Computed values

GeSi2N4 in Pm by GFN1-xTB (tight binding) => volume 11.8 Å³/atom